Simulation summary

compound & symmetry & case & method & result \\
\hline
rutile (titanium(IV) oxide) & - & cobalt on the titanium site (Co_Ti), charge -2, spin 3/2, about D2h symmetry & PBEsol on HSE06 geometries & N↑ − N↓ summed over all Co atoms 2.50 electrons; N↑ − N↓ summed over all O atoms 0.37 electrons; N↑ − N↓ summed over all Ti atoms 0.14 electrons \\
hexagonal La2O3 & P-3m1 & Co on La's site, charge +1, spin 5/2, about C3v symmetry & r2SCAN on HSE06 geometries & N↑ − N↓ summed over all Co atoms 3.13 electrons; N↑ − N↓ summed over all La atoms 0.04 electrons; N↑ − N↓ summed over all O atoms 1.83 electrons \\